Within DFT-LDA, TiBi$_{2}$MgO$_{6}$ (R3) (under biaxial strain of +1.6% in the (0001) plane) is found to have a CBM effective mass of 0.90 m0. Within HSEsol, a free-standing 2D crystal of FeTe (remark: doubtful: this k-mesh is coarse for a metal) is found to have an E$_{vac}$ − E$_{F}$ of 5.06 eV. BiAgO$_{2}$ (P4mm) (at 1.5 GPa) was studied in PET-OMAD-S (machine-learned potential), where its lowest zone-center optical phonon frequency (negative if imaginary) equals 105.6 cm^-1. HfWS4 (Cmmm) (at 1 GPa) was studied in DFT (PBE), where its DOS within ~0.2 eV of E$_{F}$ equals 0.711 states/eV per atom. Ta$_{2}$SnMgO$_{8}$ (Amm2) (+1% biaxial (010) strain at constant perpendicular cell length) was studied in r2SCAN0, where its calculated band gap equals 4.77 eV. L10 MnPt (+1.5% shear, axes [100] and [001]) was studied in DFT (PBEsol), where its DOS within ~0.4 eV of E$_{F}$ equals 0.524 states/eV per atom and its largest local magnetic moment (spin contribution) equals 3.545 Bohr magnetons. When unstrained MnPt (P4/mmm) is measured, the ordered moment is 4.3 μB (for Mn, neutron diffraction). HfSnO$_{4}$ (I4$_{1}$/a) (in the SnGeO$_{4}$ lattice) was studied in DFT (PBEsol) (remark: without LO-TO splitting), where its highest optical phonon frequency at Γ equals 808 cm^-1. GaIn$_{2}$P$_{3}$ (Cm) (chemically ordered, Cm) was studied in PBE0, where its calculated band gap equals 2.40 eV. Within DFT-LDA, cubic AlF$_{3}$ (under biaxial strain of -1% in the (001) plane) is found to have a CBM effective mass of 0.57 m0. Mn$_{4}$Co$_{3}$BaO$_{12}$ (Im-3) was studied in DFT (r2SCAN), where its largest local magnetic moment (spin contribution) equals 3.550 Bohr magnetons. Within DFT-LDA, Al2InN3 (I4/mmm) (on the lattice of Sc2InN3) is found to have a calculated band gap of 1.00 eV. Within DFT (r2SCAN), VCs$_{6}$SiF$_{14}$ (Cmmm) is found to have a largest local magnetic moment (spin contribution) of 0.960 Bohr magnetons. 2H-WSe2 (P63/mmc) (-1.6% uniaxial strain along [1-100]) was studied in MACE-MPA-0+D3(BJ) (machine-learned potential), where its E$_{strained}$ − E$_{unstrained}$ equals 3.203 meV atom⁻¹ and its σ$_{uniaxial}$ (tensile > 0) equals -3.173 GPa. Within MACE-MPA-0+D3(BJ) (machine-learned potential), TiNbHf$_{2}$O$_{8}$ (I-42m) (remark: without LO-TO splitting) is found to have a highest optical phonon frequency at Γ of 682 cm^-1. Within DFT (PBE), a sheet of TiCl3 is found to have an E$_{vac}$ − E$_{F}$ of 5.17 eV. Within DFT (PBE), CoNdSi$_{4}$ (Cmmm) is found to have an average volume per atom of 17.8 Å3/atom.